First-principles data

Ga<sub>2</sub>Nb<sub>3</sub> (P4/mbm), cell parameters taken from Hf<sub>3</sub>Ga<sub>2</sub>
functional: HSE03
N(E) within ~0.2 eV of E<sub>F</sub>: 0.413 states/eV per atom

Ti2PtCuAl2 (P-6m2), -2.4% uniaxial strain along [1-100], other dimensions held
functional: optB86b-vdW
N(E) within ~0.2 eV of E<sub>F</sub>: 0.887 states/eV per atom

Au<sub>2</sub>Cu<sub>3</sub>In<sub>2</sub>Ni (Amm2)
functional: HSE06 hybrid DFT
N(E) within ~0.2 eV of E<sub>F</sub>: 0.282 states/eV per atom

AlGe<sub>4</sub>La<sub>2</sub>Li<sub>3</sub> (P-4m2), cell parameters taken from La<sub>2</sub>Li<sub>3</sub>AlSn<sub>4</sub>
functional: HSE06 hybrid DFT
N(E) within ~0.2 eV of E<sub>F</sub>: 0.069 states/eV per atom

FeGaY (P4/nmm)
functional: WC
N(E) within ~0.2 eV of E<sub>F</sub>: 0.734 states/eV per atom

palladium(II) fluoride (Fm-3m)
functional: vdW-DF2
N(E) within ~0.2 eV of E<sub>F</sub>: 2.146 states/eV per atom
Fermi-surface average of v<sub>F</sub>: 1.425 10⁵ m/s
total energy with respect to the rutile-type structure: 205.0 meV per atom

CoNi<sub>2</sub>PtSi<sub>5</sub> (Imm2), +3% biaxial strain parallel to (001)
functional: DFT (PBEsol)
N(E) within ~0.2 eV of E<sub>F</sub>: 0.409 states/eV per atom
strain-induced change in total energy: 12.42 meV per atom
average of the two in-plane principal stresses (tension taken as positive): 5.040 GPa

Cu<sub>2</sub>FePd (I-4m2)
functional: DFT-LDA
N(E) within ~0.2 eV of E<sub>F</sub>: 0.835 states/eV per atom
Fermi-surface average of v<sub>F</sub>: 2.863 10⁵ m/s
degree of spin polarisation around E<sub>F</sub>: -64.61 %
VRH shear modulus G: 65.73 GPa
polycrystalline Young's modulus (Hill): 177.8 GPa
elastic constant C<sub>11</sub>: 242.1 GPa

Al<sub>3</sub>CoPtRh<sub>3</sub> (P4mm)
functional: MS2
remark: doubtful
N(E) within ~0.2 eV of E<sub>F</sub>: 0.582 states/eV per atom

InMg<sub>5</sub>Ni (P4/mmm), (001)-plane biaxial strain: +1.5%, cell clamped out of plane
functional: DFT (PBEsol)
N(E) within ~0.2 eV of E<sub>F</sub>: 0.406 states/eV per atom
strain-induced change in total energy: 2.919 meV per atom
average of the two in-plane principal stresses (tension taken as positive): 1.576 GPa

O<sub>6</sub>PtSr<sub>2</sub>V (Fm-3m)
functional: DFT (PBEsol)
remark: doubtful
N(E) within ~0.2 eV of E<sub>F</sub>: 0.626 states/eV per atom

Ag<sub>5</sub>Au<sub>2</sub> (I4/mmm), -2% biaxial strain parallel to (100)
functional: HSE06 hybrid DFT
remark: doubtful: the k-mesh, or the interpolation on it, may be too coarse
N(E) within ~0.2 eV of E<sub>F</sub>: 0.207 states/eV per atom